Computed values

crystal & space group & case & functional & remark & result & experimental value \\
\hline
cubic Ga3InN4 & P-43m, cubic & - & PBE0 & doubtful: it includes the strain energy of another functional's geometry & ΔE_mix vs. F-43m InN and F-43m GaN 44.90 meV/atom & - \\
Sn2GeSe6 & C2/m & sheet, 2 layers & PBE+D3(BJ) & doubtful: the gap is so narrow that the bands may be inverted & average electron effective mass 0.30 m_e & - \\
zinc-blende AsGa & - & - & GFN1-xTB (tight binding) & - & incompressibility 57 GPa & bulk modulus 75.5 GPa (300 K, adiabatic) \\
rock-salt LuN & - & (001) facet, film 11.8 angstroms in thickness & DFT-PBE & - & E_vac − E_VBM 3.31 eV & - \\
MgCd3S2Se2 & Cm & - & DFT-PBEsol & - & average electron effective mass 0.12 m_e & - \\
t-HfO2 & - & (101) facet, film 8.8 angstroms in thickness & DFT-PBEsol & - & conduction band minimum below the vacuum level 2.50 eV & HfO2 (phase not stated): electron affinity 2.5 eV \\
rhombohedral Se3SiZn & R3c, rhombohedral & (11-20) facet, film 12.9 angstroms in thickness & DFT-PBE & doubtful: the cells may differ in a second way, such as a distortion that only some of them made, so their differences needn't come from the stated change & average nearest-neighbor distance ⟨d_NN⟩ 2.303 Å; film thickness t from the outermost nuclear positions 17.42 Å; smallest interatomic separation 2.237 Å & - \\
hexagonal CaGa2GeTe & P6_3mc, hexagonal & - & DFT-PBE & - & formation energy per atom -0.46 eV atom⁻¹ & - \\
V & - & slab model of the (110) surface, approx. thickness 11 Å, Mn instead of the outermost V & DFT-PBEsol & - & near-Fermi-level density of states (DOS, window half-width ≈ 0.2 eV) 0.941 states/eV per atom & - \\
TiRuIrAl & P4mm & neutral Ti-on-Al antisite, 32-atom cell & DFT-PBE & doubtful: the moment doesn't fit the electron count, so bands are partly filled on this k-mesh & net spin magnetisation per cell 0.572 Bohr magnetons; largest single-site spin moment (m_max) 0.055 Bohr magnetons & - \\
orthorhombic MoW & Cmmm, orthorhombic & (010) facet, film 8.9 angstroms in thickness & DFT-PBEsol & - & E_surf 3.33 J/m² & - \\
triclinic BiSbSeTe2 & P-1, triclinic & neutral Se_Bi, pure-element reservoirs, 30-atom supercell & r²SCAN+D4 & doubtful: it includes the strain energy of another functional's geometry & E_form 1.62 eV & - \\
orthorhombic BaN8Si6 & Imm2, orthorhombic & C_N (site 3 of 3), substitution level 1/16 & PBE+D3 & - & net spin magnetisation per cell 1 Bohr magnetons; largest single-site spin moment (m_max) 0.779 Bohr magnetons & - \\
orthorhombic MoS8Ta2W & Pmm2, orthorhombic & neutral O_i, pure-element reservoirs, 24-atom supercell & PBE+D3(BJ) & doubtful: the cell, or its vacuum, may be too small for this result & E_form -0.50 eV & - \\
orthorhombic GeNi & - & (100) facet, film 5.4 angstroms in thickness & DFT-PBE & - & workfunction 4.44 eV & - \\
triclinic Bi2Sb4Te9 & P1, triclinic & Br_Te (site 3 of 9), substitution level 1/18 & r²SCAN+D3(BJ) & - & lattice constant a 4.372 Å; mean dopant-site bond length (CN = 6) 3.262 Å; lattice volume change on a per-atom basis 0.378 % & - \\
monoclinic BiSb3Te6 & Pm, monoclinic & - & PET-MAD-S 1.6+D3(BJ) (machine-learned potential) & without LO-TO splitting & top zone-centre optical mode 175 1/cm & - \\
Sc2TiSiO7 & Cm & (010) surface, 4.3 Å film & DFT-PBE & - & conduction band minimum below the vacuum level 2.17 eV & - \\
trigonal Cd2HgTe3 & P3m1, trigonal & Tl_Hg, substitution level 1/4 & DFT-HSE06 & doubtful & net spin magnetisation per cell 0.500 Bohr magnetons; largest single-site spin moment (m_max) 0.102 Bohr magnetons & - \\
monoclinic Na3Pb2 & C2/m, monoclinic & (110) facet, film 15.2 angstroms in thickness & DFT (LDA) & - & average nearest-neighbor distance ⟨d_NN⟩ 3.197 Å; film thickness t from the outermost nuclear positions 13.86 Å; smallest interatomic separation 3.131 Å & - \\
xenotime-type LuO4P & - & (110) facet, film 9.6 angstroms in thickness & DFT-PBEsol & - & conduction band minimum below the vacuum level 2.87 eV & - \\
tetragonal As2CoLi2Mn & P-4m2, tetragonal & (001) facet, film 12.4 angstroms in thickness & DFT (LDA) & doubtful & workfunction 3.17 eV & - \\
tetragonal MgRuSn4 & I4/mcm, tetragonal & - & DFT-PBEsol & doubtful & near-Fermi-level density of states (DOS, window half-width ≈ 0.4 eV) 0.215 states/eV per atom & - \\
hexagonal Br2Cs3H & P-6m2, hexagonal & - & PET-OMat-S (machine-learned potential) & - & formation energy per atom -1.29 eV atom⁻¹ & - \\
trigonal Al7BN8 & P3m1, trigonal & - & r²SCAN+rVV10 & doubtful: it includes the strain energy of another functional's geometry & formation energy per atom -1.58 eV atom⁻¹ & - \\
monoclinic Mg3MnO4 & C2/m, monoclinic & neutral V_O (next to 5 Mg and 1 Mn), supercell size: 32 atoms & DFT-PBE & - & calculated widest gap in the density of states around E_F 0.696 eV; calculated highest occupied to lowest unoccupied eigenvalue gap 0.696 eV & - \\
Si2Ti & - & slab model of the (001) surface, approx. thickness 8 Å, Nb instead of the outermost Ti & DFT-PBEsol & - & near-Fermi-level density of states (DOS, window half-width ≈ 0.2 eV) 0.765 states/eV per atom & - \\
rhombohedral CdSSeZn & R3m, rhombohedral & (11-20) facet, film 6.1 angstroms in thickness & PBE+D3(BJ) & - & E_vac − E_VBM 5.79 eV & - \\
SnGeSi2O8 & Immm & - & DFT-PBEsol & - & directional harmonic mean hole mass ⟨1/m_h*⟩⁻¹ 1.311 m_e; polycrystalline shear modulus in the Voigt-Reuss-Hill approximation 140.4 GPa; E_Hill 354.2 GPa; highest Gamma-point phonon wavenumber of the calculated cell 878.1 1/cm; ΔE_mix vs. Cmmm GeSiO4 and Cmmm SnSiO4 22.41 meV/atom; transverse acoustic velocity v_T in polycrystalline form 5.015 km s⁻¹ & - \\
AgGeTi & - & slab model of the (10-10) surface, thickness: approx. 12 Å, indexing: ordered cell, substitution: Tl for outermost Ag & DFT-PBEsol & - & workfunction 3.63 eV & - \\
PbCdSe2 & P4/mmm & - & DFT-r2SCAN & - & near-Fermi-level density of states (DOS, window half-width ≈ 0.4 eV) 0.126 states/eV per atom & - \\
PtNiGeSi & Pmn21 & (100) surface, 7.0 Å film & DFT-r2SCAN & - & calculated band gap E_g 0.00 eV & - \\